{"formula": "amorphous InGaZnO4 with a low mass density of 5.24 g cm⁻³", "case": "Zn atom (bonded to 4 O at 1.96 to 2.08 Å), melt-quench model no. 8, without defects", "xc": "HSE06 on r2SCAN geometries", "remark": "such values missed their lab check; a learned potential made the glass", "⁶⁷Zn quadrupolar coupling constant C_Q [MHz]": 23.7}